Calculated properties

Q: What does r²SCANh give for PbLa3Mo6O24 (P1)?
A: The formation enthalpy is -2.5 eV atom⁻¹.

Task: estimate the r²SCAN+rVV10 result for Mg4Zn2As2Te3 (#166).
Answer: formation enthalpy -0.7 eV atom⁻¹

Task: estimate the r²SCAN result for KTi3Mo10S26 (#176).
Answer: formation enthalpy -1.1 eV atom⁻¹

Q: What does r²SCAN give for CsY2AuO4 (#164)?
A: The formation enthalpy is -2.7 eV atom⁻¹.